Calculated properties

VZrSnSe6 in No. 146 by optB86b-vdW => calculated VBM–CBM gap 0.00 eV